Computed values

monoclinic Zr2IrGe2 [C2/m] by r²SCAN -> Vzz at the Ir nucleus 13.8 ×10²¹ V/m², Ir quadrupolar asymmetry parameter ηQ 0.67, Ir quadrupolar coupling constant CQ (absolute value) 272 MHz, highest Ir NQR frequency 146 MHz
tetragonal FeAuZn [P4/nmm] by r²SCAN with spin–orbit coupling -> MAE per unit volume 1.08 MJ/m³, MAE 0.29 meV per magnetic atom
orthorhombic Zr6Rh5Au [Immm] by r²SCAN -> Vzz at the Au nucleus -4.12 ×10²¹ V/m², Au quadrupolar asymmetry parameter ηQ 0.30, Au quadrupolar coupling constant CQ (absolute value) 54.5 MHz, highest Au NQR frequency 27.7 MHz
cubic PbS(110) on cubic BeSe(110) by r²SCAN+rVV10 with HSE06 band edges (remark: this method missed its lab check) -> CBO (PbS − BeSe) -2.44 eV
monoclinic Zr2CoNi [P21/m] by r²SCAN with spin–orbit coupling -> orbital moment μL of Co for spins parallel to [1 0 0.73] 0.041 μB, orbital moment μL of Ni for spins parallel to [1 0 0.73] 0.004 μB, μ_orb of Co (spins ∥ [1 0 −1]) 0.037 μB, μ_orb of Ni (spins ∥ [1 0 −1]) 0.001 μB
Y3Mg3Pd2Au [P-62m], 197Au Mössbauer spectrum by r²SCAN -> QS(Au) 0.72 mm/s, Vzz at the Au nucleus 6.81 ×10²¹ V/m², Au quadrupolar asymmetry parameter ηQ 0.00
orthorhombic TiPdP [Pnma] by r²SCAN with spin–orbit coupling -> Ti orbital moment for magnetization along the a axis 0.005 μB
cubic Ba2ZrTiO6 [Fm-3m], Al at the Ti position (Al_Ti), under the most favorable growth conditions for the defect by r²SCAN with HSE06 band edges -> formation energy for EF in the middle of the band gap 0.32 eV
monoclinic NiRh6Ga [C2/m] by r²SCAN with spin–orbit coupling -> MAE per unit volume 0.19 MJ/m³, MAE 0.13 meV per magnetic atom
monoclinic Lu2ZnO4 [C2/m] by r²SCAN -> m* (hole polaron) 6.3 m0
Ba2AuSb3 [Fmmm], 197Au Mössbauer spectrum by r²SCAN+rVV10 -> QS(Au) 2.93 mm/s, Vzz at the Au nucleus 25.9 ×10²¹ V/m², Au quadrupolar asymmetry parameter ηQ 0.63
orthorhombic Eu3IrO7 [Cmcm], 193Ir Mössbauer spectrum by r²SCAN -> Ir Mössbauer shift δ (w.r.t. Ir metal) 0.05 mm/s, QS(Ir) -3.05 mm/s, Vzz at the Ir nucleus -19.7 ×10²¹ V/m², Ir quadrupolar asymmetry parameter ηQ 0.16
3C-Ag(111)/hexagonal K3Bi(0001) interface by r²SCAN+rVV10 with HSE06 band edges (remark: this method failed a lab check: a barrier's change between two metals on one substrate) -> n-type barrier height -0.37 eV, p-type barrier height 0.43 eV
monoclinic La2CuCoO6 [P21/c] by r²SCAN+U -> lanthanum 5d occupation number per atom 1.1, occupied La 5d band centre relative to the VBM -3.09 eV, lanthanum 4f occupation number per atom 0.2, occupied La 4f band centre relative to the VBM -2.20 eV, copper 3d occupation number per atom 9.0, occupied Cu 3d band centre relative to the VBM -4.67 eV
tetragonal Ba2AuZn7 [P-4m2], 197Au Mössbauer spectrum by r²SCAN -> QS(Au) 1.84 mm/s, Vzz at the Au nucleus 17.4 ×10²¹ V/m², Au quadrupolar asymmetry parameter ηQ 0.00
monoclinic Sr6RhAu2 [P21/c], 197Au Mössbauer spectrum by r²SCAN -> QS(Au) 1.00 mm/s, Vzz at the Au nucleus 8.38 ×10²¹ V/m², Au quadrupolar asymmetry parameter ηQ 0.91